crystal  system  theory  remark  result
free-standing (101) slab of polar orthorhombic (Pca21) ZrO$_2$ with 6 cation layers  P ∥ c, 3 H$_2$O(ads) per face and 1 H⁺ transferred (+ face → − face) per 37 Å² cell  one-shot HSE06 on r²SCAN+rVV10 orbitals and geometries  not checked against measurements; the bare film is only metastable  ΔE$_{ads}$ per cell for H$_2$O on the clean film (negative for exothermic adsorption) -7.978 eV
free-standing (101) slab of polar orthorhombic (Pca21) Hf$_{0.5}$Zr$_{0.5}$O$_2$ with 8 cation layers  adsorbed OH⁻/H⁺ pairs at 2 per 37 Å² (anion on the positive face, cation on the negative), alternately stacked Hf and Zr planes, polar direction parallel to c  LDA on r²SCAN+rVV10 geometries  not checked against measurements; includes the effect of the field from its faces' net charge; the bare film is only metastable; it may have no barrier to the lower form; only metastable  ΔE per surface charge pair added by H$_2$O uptake, vs. the bare slab (negative if favorable) -2.087 eV
a free-standing (101) film of 5 cation layers cut from tetragonal (P42/nmc) HfO2  indexed on a 3.6 × 3.6 × 5.2 Å cell, with 1 NH3 taken up on each face per 45 Å² cell  PBEsol on r²SCAN+rVV10 geometries  not checked against measurements; the bare film is only metastable; it may have no barrier to the lower form; only metastable  [E(slab + n NH$_3$) − E(bare slab) − n E(NH$_3$)]/n -1.340 eV
a free-standing (001) film of 6 cation layers cut from θ (C2/m) Al2O3  indexed on a 11.8 × 2.9 × 5.6 Å cell, 2×1 cell, with 1 × (O replaced by 2 Cl) on each face per 34 Å² cell  r²SCAN+rVV10  not checked against measurements  E(products) − E(reactants) per O replaced by 2 Cl when the clean slab reacts with HCl and liberates H$_2$O -2.119 eV; ΔIP vs. bare film (bulk VBM reference, mean of both surfaces) -1.55 eV